formula, space group, functional, result
orthorhombic ThNp₂F₁₁, No. 72, r2SCAN+U, nearest neighbours (Np–F) 2.22 Å; nearest neighbours (Th–F) 2.33 Å
orthorhombic BaLa₂S₄, No. 63, r2SCAN+rVV10, nearest neighbours (La–S) 2.78 Å; nearest neighbours (Ba–S) 3.06 Å